Calculated properties

The (1 0 0) facet of ordered PbSe0.5Te0.5 (space group No. 129) (thickness t = 8.9 Å) was studied in HSE, where its surface energy equals 0.2 J/m².

The (110) surface of HfNbTi3C5 (space group I4mm) (8.8 Å film) was studied in r2SCAN+D3(BJ)-ATM+SOC (remark: doubtful: it includes the strain energy of another functional's geometry), where its surface energy equals 1.9 J/m².

The (1 0 1) facet of Zr5Ru4Ni (space group No. 123) (thickness t = 9.5 Å) was studied in PET-OMat-S (machine-learned potential), where its surface energy equals 2.1 J/m².

Within GGA-PBEsol, the (0001) facet of ZrCu3 (space group No. 194) (thickness t = 6.3 Å) is found to have a surface energy of 1.9 J/m².

The (1 1 0) facet of Ti4Co5Ag (space group No. 123) (thickness t = 6.3 Å) was studied in r²SCAN, where its surface energy equals 2.0 J/m².

Within GGA-PBEsol, the (10-10) surface of La6AuAg2 (space group P-3m1) (9.4 Å film) is found to have a surface energy of 0.9 J/m².

The (10-10) facet of Au3Ag3Al2 (space group No. 189) (thickness t = 12.5 Å) was studied in r²SCAN (remark: doubtful: it includes the strain energy of another functional's geometry), where its surface energy equals 1.1 J/m².

Within r²SCAN, the (100) surface of PdIn2 (space group I4/mcm) (9.8 Å film) is found to have a surface energy of 0.8 J/m².

Within GGA-PBEsol, the (1 0 0) facet of LaRuSn3 (space group No. 107) (thickness t = 7.1 Å) is found to have a surface energy of 1.1 J/m².

Within PET-OMAD-S (machine-learned potential), the (100) surface of BaMgGa3 (space group I-4m2) (6.8 Å film) is found to have a surface energy of 0.7 J/m².

The (0 1 0) facet of caesium tribromide (space group No. 62) (thickness t = 16.4 Å) was studied in SevenNet-0 (machine-learned potential), where its surface energy equals 0.0 J/m².

Within r²SCAN, the (0 1 0) facet of BaSI (space group No. 12) (thickness t = 6.4 Å) is found to have a surface energy of 0.2 J/m².